Simulation summary

rutile titanium dioxide, substitutional niobium impurity at the titanium site, substituted fraction x = 1/8
functional: DFT-PBEsol
remark: doubtful
net μ_spin per cell: 0.202 μ_B
largest atomic spin magnetic moment: 0.029 μ_B